[HSE06 ΔSCF on r²SCAN+rVV10 geometries] CH3-functionalized a-SiO2 with 4.1 Si-CH3 sites per nm², surface C atom (bonded to 3 H, and to C of the adsorbate; 1.6 Å below the adsorbate-free surface's top heavy atom) beside reacted MeCHO (turned into C3H7O (with CH3 from the slab, on Si)), surface coverage 0.69 nm⁻² (remark: its lab check passed, but had no case like this; one small patch, and a learned potential made the glass; other products may be lower): core-level C 1s binding energy (from the vacuum level of the adsorbate-free surface, calibrated to one measured line) = 289.32 eV